DFT results

CCSD(T)//ωB97X-D3(BJ) gives the loss of Cl⁻ from WClBr₂ on gas-phase electron attachment to leave neutral WBr₂ (remark: not checked against measurements) a thermodynamic threshold energy at 0 K of 0.83 eV. PBE0-D3(BJ)//ωB97X-D3(BJ) gives the gas-phase ion-pair formation e⁻ + SbClBr → SbCl⁺ + Br⁻ + e⁻ (remark: not checked against measurements) a thermodynamic threshold energy at 0 K of 7.91 eV. ωB97M-V//ωB97X-D3(BJ) gives the gas-phase dissociative ionization e⁻ + VO(OiPr)2 → VO(OiPr)⁺ + OiPr + 2 e⁻ (remark: not checked against measurements) a thermodynamic threshold energy at 0 K of 11.86 eV. B2GP-PLYP-D3(BJ)//ωB97X-D3(BJ) gives the gas-phase dissociative electron attachment e⁻ + TaCl3(OMe) → TaCl2(OMe)⁻ + Cl (remark: not checked against measurements) a thermodynamic threshold energy at 0 K of 3.52 eV. ωB97M-V//ωB97X-D3(BJ) gives the gas-phase dissociative ionization e⁻ + SiH(OMe) → Si(OMe)⁺ + H + 2 e⁻ (remark: not checked against measurements) a thermodynamic threshold energy at 0 K of 9.25 eV. B2GP-PLYP-D3(BJ)//ωB97X-D3(BJ) gives the gas-phase dissociative ionization e⁻ + AcOnBu → CH3C(O)OCH2⁺ + nPr + 2 e⁻ (parent molecule: butyl acetate) (remark: this method's mean absolute error is over its lab check's limit) a thermodynamic threshold energy at 0 K of 10.78 eV. B2GP-PLYP-D3(BJ)//ωB97X-D3(BJ) predicts that the gas-phase dissociative ionization e⁻ + Mo(NtBu)Cl → MoCl + NtBu⁺ (rearranged) + 2 e⁻ (remark: not checked against measurements) has a thermodynamic threshold energy at 0 K of 10.95 eV. r2SCAN-D4//ωB97X-D3(BJ) predicts that dissociative electron ionisation of an isolated IrI₂ molecule into IrI⁺, atomic iodine and 2 outgoing electrons (remark: not checked against measurements; includes a large, rough spin-orbit shift) has a thermodynamic threshold energy at 0 K of 11.50 eV. ωB97M-V//ωB97X-D3(BJ) predicts that the gas-phase dissociative electron attachment e⁻ + PO2Cl → PO2⁻ + Cl (remark: not checked against measurements) has a thermodynamic threshold energy at 0 K of 0.07 eV. PBE0-D3(BJ)//ωB97X-D3(BJ) predicts that the gas-phase dissociative ionization e⁻ + MoCl2Br2 → MoCl2Br + Br⁺ + 2 e⁻ (remark: not checked against measurements) has a thermodynamic threshold energy at 0 K of 14.61 eV. CCSD(T)//ωB97X-D3(BJ) predicts that the process e⁻ + AlBr₃(CO) → AlBr₂(CO)⁻ + Br (DEA, gas phase, product anion as loosely associated fragments) (remark: not checked against measurements) has a thermodynamic threshold energy at 0 K of 2.05 eV. PBE0-D3(BJ)//ωB97X-D3(BJ) predicts that the gas-phase dipolar dissociation e⁻ + SrBr → Sr⁺ + Br⁻ + e⁻ (remark: not checked against measurements) has a thermodynamic threshold energy at 0 K of 6.13 eV. PBE0-D3(BJ)//ωB97X-D3(BJ) predicts that the reaction RuH₂F(g) + e⁻ → RuH₂⁺(g, rearranged) + F⁻(g) + e⁻ (remark: not checked against measurements; a species has a lower, rearranged form) has a thermodynamic threshold energy at 0 K of 8.29 eV. CCSD(T)//ωB97X-D3(BJ) gives SbOF₂⁻ formation by electron attachment to gas-phase SbOF₃ with loss of a neutral fluorine atom (remark: not checked against measurements) a thermodynamic threshold energy at 0 K of 0.04 eV. r2SCAN-D4//ωB97X-D3(BJ) predicts that the gas-phase dissociative electron attachment e⁻ + SiHMeCl2 → SiHCl2⁻ + CH3 (remark: not checked against measurements) has a thermodynamic threshold energy at 0 K of 1.50 eV. B2GP-PLYP-D3(BJ)//ωB97X-D3(BJ) predicts that the gas-phase dissociative electron attachment e⁻ + SiMe3(NHMe) → SiMe3⁻ + NHMe (remark: not checked against measurements) has a thermodynamic threshold energy at 0 K of 3.53 eV. r2SCAN-D4//ωB97X-D3(BJ) predicts that the gas-phase dissociative electron attachment e⁻ + CoMe(CO)4 → Co(CO)4⁻ + CH3 (remark: not checked against measurements; the double hybrid and the other functionals disagree) has a thermodynamic threshold energy at 0 K of -1.39 eV. PBE0-D3(BJ)//ωB97X-D3(BJ) gives the gas-phase dissociative electron attachment e⁻ + SiMe(NCO) → SiMe + NCO⁻ (remark: not checked against measurements) a thermodynamic threshold energy at 0 K of 1.34 eV. ωB97M-V//ωB97X-D3(BJ) gives the loss of O⁻ from SbOF on gas-phase electron attachment to leave neutral SbF (remark: not checked against measurements) a thermodynamic threshold energy at 0 K of 3.12 eV. r2SCAN-D4//ωB97X-D3(BJ) predicts that the gas-phase ion-pair formation e⁻ + IrCp(CO)(PH3) → IrCp(CO)⁻ + PH3⁺ + e⁻ (remark: not checked against measurements) has a thermodynamic threshold energy at 0 K of 10.52 eV. PBE0-D3(BJ)//ωB97X-D3(BJ) gives the gas-phase ion-pair formation e⁻ + CF3CHFCF3 → i-C3F7⁺ + H⁻ + e⁻ (parent molecule: 1,1,1,2,3,3,3-heptafluoropropane) (remark: not checked against measurements) a thermodynamic threshold energy at 0 K of 13.59 eV. r2SCAN-D4//ωB97X-D3(BJ) predicts that the gas-phase dissociative electron attachment e⁻ + MoCl3(NEt2) → MoCl2(NEt2) + Cl⁻ (remark: not checked against measurements) has a thermodynamic threshold energy at 0 K of 0.04 eV. B2GP-PLYP-D3(BJ)//ωB97X-D3(BJ) predicts that the gas-phase dissociative ionization e⁻ + n-C3F7I → CF3CF2CFI⁺ + F + 2 e⁻ (parent molecule: heptafluoro-1-iodopropane) (remark: this method's mean absolute error is over its lab check's limit) has a thermodynamic threshold energy at 0 K of 13.21 eV. PBE0-D3(BJ)//ωB97X-D3(BJ) predicts that dissociative ionization of gaseous InH₂(AsH₃) to InH₂⁺ + AsH₃ + 2e⁻ by electron impact (remark: not checked against measurements) has a thermodynamic threshold energy at 0 K of 7.01 eV. ωB97M-V//ωB97X-D3(BJ) gives the gas-phase ion-pair formation e⁻ + SiF2(SMe) → SiF(SMe)⁺ + F⁻ + e⁻ (remark: not checked against measurements) a thermodynamic threshold energy at 0 K of 10.18 eV. ωB97M-V//ωB97X-D3(BJ) gives the gas-phase dissociative ionization e⁻ + MoOCl(OiPr) → MoOCl + OiPr⁺ (rearranged) + 2 e⁻ (remark: not checked against measurements) a thermodynamic threshold energy at 0 K of 9.75 eV. B2GP-PLYP-D3(BJ)//ωB97X-D3(BJ) gives the gas-phase dissociative ionization e⁻ + GaMe(vinyl) → Ga(vinyl)⁺ + CH3 + 2 e⁻ (remark: not checked against measurements) a thermodynamic threshold energy at 0 K of 9.21 eV. PBE0-D3(BJ)//ωB97X-D3(BJ) predicts that the gas-phase ion-pair formation e⁻ + AlH(NMe2)2 → AlH(NMe2)⁺ + NMe2⁻ + e⁻ (remark: not checked against measurements) has a thermodynamic threshold energy at 0 K of 10.05 eV. CCSD(T)//ωB97X-D3(BJ) predicts that the reaction TiF₃(NH₂)(g) + e⁻ → TiF₃⁺(g) + NH₂⁻(g) + e⁻ (remark: not checked against measurements) has a thermodynamic threshold energy at 0 K of 12.30 eV. B2GP-PLYP-D3(BJ)//ωB97X-D3(BJ) gives the gas-phase ion-pair formation e⁻ + BCl(OtBu) → B(OtBu)⁺ (as loosely held pieces) + Cl⁻ + e⁻ (remark: not checked against measurements) a thermodynamic threshold energy at 0 K of 7.65 eV. B2GP-PLYP-D3(BJ)//ωB97X-D3(BJ) predicts that SnBr₃⁻ formation by electron attachment to gas-phase SnBr₄ with loss of a neutral bromine atom (remark: not checked against measurements) has a thermodynamic threshold energy at 0 K of -1.11 eV. PBE0-D3(BJ)//ωB97X-D3(BJ) predicts that the dissociative (e,2e) reaction of gas-phase HfCl₃(NiPr₂) leading to neutral HfCl₂(NiPr₂) and the Cl⁺ ion (remark: not checked against measurements) has a thermodynamic threshold energy at 0 K of 18.31 eV.